PET-OMat-S (machine-learned potential) gives Mn2B (manganese boride) in I4/mcm, tetragonal a softest optical mode frequency at q = 0 (negative if unstable) of 201.6 1/cm.